Simulation summary

compound  space group  theory  net moment [μB per atom]
Rh2O2F3  C2/c  r²SCAN  0.00